Simulation summary

- LiTaNb2O8 in P-1: r2SCAN+rVV10 energy of mixing from LiNb3O8 and LiTa3O8 in the P21/c structure -0.149 meV/atom